First-principles data

Within PBEsol+D3(BJ), BeZnSiGeAs4 in C2 (I-4 ordering) is found to have a calculated band gap of 0.6 eV.

Within GGA-PBEsol, TiNbGaC in P-6m2 is found to have a bulk modulus of 175 GPa.

Within r²SCAN, GdInS2 in R-3m (remark: without LO-TO splitting) is found to have a highest zone-center phonon frequency of 260 cm⁻¹.

Ba2Sr2Sb2O in I4/mmm was studied in GGA-PBEsol, where its volume equals 32 Å³ per atom.